Simulation summary

compound	case	theory	remark	E$_{bind}$ (> 0 if bound) relative to interstitial F 5.4 Å into amorphous SiO$_2$, E$_F$ at VBM (a-InGaZnO$_4$) [eV]	F binding energy relative to interstitial F 5.4 Å into a-SiO$_2$, positive if bound, E$_F$ at midgap of a-InGaZnO$_4$ [eV]	binding energy relative to interstitial F 5.4 Å into amorphous SiO$_2$, bound positive, Fermi level at the amorphous InGaZnO$_4$ conduction band edge [eV]
an O vacancy with added F near the interface of amorphous SiO2 on amorphous InGaZnO4 (model 2)	5.7 Å into the amorphous SiO2 from interface 2	hybrid DFT (HSE06)	one site in one model; not checked against measurements	2.76	4.07	4.67